According to AM05, a neutral Ga vacancy (site 3 of 3) in HfFe6Ga6 in Immm (periodic cell with 26 atoms) has a DOS within ~0.4 eV of EF of 0.681 states/eV per atom, an electron spin polarization in an energy window around EF of -29.20 %, a M_tot per cell of 22.72 μB and a largest on-site spin moment of 2.049 μB.
According to r2SCAN+D3(BJ)-ATM, HfTi2VN4 in P4mm has a DOS within ~0.4 eV of EF of 0.526 states/eV per atom.
At the r2SCAN+D3(BJ) level, a neutral Se-on-Te antisite in TiPtSe3Te in P3m1 (24-atom cell) shows a DOS within ~0.4 eV of EF of 0.389 states/eV per atom.
At the r2SCAN+SOC level, Sc5ZrRh6 in C2/m shows a DOS within ~0.4 eV of EF of 0.497 states/eV per atom.
According to HSE12s, a neutral Ni vacancy in Heusler Ni2CuSb (periodic cell with 32 atoms) has a DOS within ~0.4 eV of EF of 0.332 states/eV per atom.
At the PBEsol level, Ru6IrAg in P4/mmm shows a DOS within ~0.4 eV of EF of 1.152 states/eV per atom.
According to r²SCAN, Pd-site Cu in Sc4RhPd2Ga in R-3m (1 out of 8) has a DOS within ~0.4 eV of EF of 0.555 states/eV per atom.
According to HSE06, a neutral vanadium vacancy (site 3 of 3) in ordered V3W0.5Mo0.5 in P4/mmm (periodic cell with 32 atoms) has a DOS within ~0.4 eV of EF of 0.984 states/eV per atom.
At the r²SCAN level, CoGa2 in P4/mmm shows a DOS within ~0.4 eV of EF of 0.483 states/eV per atom.
According to vdW-DF3-opt1, HfZr2Ga2 in P4/mbm has a DOS within ~0.4 eV of EF of 1.041 states/eV per atom.
According to vdW-DF, LaAu4Ag2 in I4/mmm has a DOS within ~0.4 eV of EF of 0.472 states/eV per atom.
At the PBEsol level, YbCuAl2 in C2/m (remark: doubtful: two programs disagree under PBEsol) shows a DOS within ~0.4 eV of EF of 2.587 states/eV per atom.